DFT results

Within HSE06 hybrid DFT, AuCr2S4 (Fd-3m) is found to have a theoretical Eg of 0.00 eV.